Simulation summary

Task: estimate the PW91 result for trigonal Ba1 Cs2 S4 Zr1 [P$\bar{3}$m1, no. 164].
Answer: DOS within ~0.2 eV of E$_{F}$ 1.037 states/eV per atom

Q: What does GGA-PBEsol give for rhombohedral Mo1 N1 W1 [R3m, no. 160] (pressure: 4.5 GPa)?
A: The volume is 12 Å^3/atom.

Task: estimate the SevenNet-l3i5 (machine-learned potential) result for trigonal Cd1 O12 Pb1 Sb4 [P$\bar{3}$1m, no. 162].
Answer: bulk elastic modulus 97 GPa

Q: What does GGA-PBE give for trigonal C2 Ga1 V1 [P3m1, no. 156] (under uniaxial strain of -2.25% in the [0001] direction) (remark: doubtful)?
A: The energy difference ΔE with respect to the unstrained lattice is 4.248 meV per atom.